Computed values

With LDA, we obtain for Co at a (11-22)[1-100] STGB in hcp Ru (sitting substitutionally on Ru positions, solute excess counted as 4.23 solute atoms per nm²) (remark: the functionals differ on the solute's moment) a magnetic moment of the Co solute of 0.00 μB.